Ti2NbN3 [I4/mmm], (001)-oriented surface, film thickness 19.4 Å
functional: DFT (PBEsol)
remark: doubtful: it includes the strain energy of another functional's geometry
surface energy per unit area: 1.7 J/m²

ZrMoN2 [P-6m2], (11-20) surface, 6.0 Å film
functional: DFT (PBE)
remark: doubtful: it includes the strain energy of another functional's geometry
surface energy per unit area: 1.6 J/m²